Computed values

[DFT (PBEsol)] Cu₅Ge (R32, rhombohedral), +1.5% uniaxial strain along [11-20], other dimensions held: density of states within about 0.2 eV of the Fermi level = 0.285 states/eV per atom, energy relative to the unstrained cell = 1.829 meV/atom, uniaxial stress, positive in tension = 3.168 GPa
[MS2] AlFe₃Ti₂ (P4/mmm, tetragonal), +3% uniaxial strain along [001]: density of states within about 0.2 eV of the Fermi level = 0.522 states/eV per atom
[DFT (r2SCAN)] Al₂Mn₆O (P3̄m1, trigonal): density of states within about 0.2 eV of the Fermi level = 0.596 states/eV per atom, spin polarisation near the Fermi level = -40.56 %, largest spin moment on one atom = 3.546 μB
[vdW-DF-cx] Ir₃Ta (I4/mmm, tetragonal): density of states within about 0.2 eV of the Fermi level = 0.548 states/eV per atom